First-principles data

At the MACE-MPA-0 (machine-learned potential) level, ordered Si₂.₅Ge₁.₅C (R3m, No. 160) shows a minimum optical phonon frequency ω_min at the Γ point (imaginary modes negative) of 54.71 cm^-1.
At the DFT-PBEsol level, ordered Ti₀.₅Hf₀.₅Ir (P4/mmm, No. 123) shows a minimum optical phonon frequency ω_min at the Γ point (imaginary modes negative) of 83.66 cm^-1, a basal-plane ρe-ph at 300 K of 22.78 micro-ohm cm, a phonon-limited resistivity along the c axis at 300 K of 21.46 micro-ohm cm, an electron-phonon mass enhancement parameter λ of 0.547 and an electronic mean free path at T = 300 K of 5.945 nm.